{"compound": "Ge on Ru's site in amorphous Ru50Zr50", "system": "mean over sites", "method": "PBEsol on r²SCAN geometries", "remark": "not checked against measurements; a learned potential made the glass", "E_sub with μ_Ge and μ_Ru set to the bulk elements [eV]": -0.96}
{"compound": "Mg in place of one Ti atom 1.3 Å below the Si-terminated C49-TiSi2(021) surface", "system": "axes a < c < b, Mg relaxes off the site", "method": "rev-vdW-DF2", "remark": "this method missed its lab check on pure metals; the real surface would probably be partly covered by its own adatoms", "substitutional energy of Mg at the Ti site (μ_Mg and μ_Ti from the pure solids) [eV]": 1.75, "segregation energy E_seg with respect to the same type of site at a depth of 4.5 Å (negative if this site is favoured) [eV]": -1.09}
{"compound": "Pd-doped Mo(100) (one substitutional dopant, site 3.0 Å below the surface)", "method": "rev-vdW-DF2", "remark": "this method missed its lab check on pure metals", "substitutional energy of Pd at the Mo site (μ_Pd and μ_Mo from the pure solids) [eV]": 0.92, "segregation energy E_seg with respect to the same type of site at a depth of 4.6 Å (negative if this site is favoured) [eV]": 0.14}
{"compound": "Ir in place of one Ti atom 4.2 Å below the TiN(100) surface", "method": "RPBE on rescaled rev-vdW-DF2 geometries", "remark": "the same calculation in rev-vdW-DF2 missed its lab check on pure metals", "substitutional energy of Ir at the Ti site (μ_Ir and μ_Ti from the pure solids) [eV]": 6.64}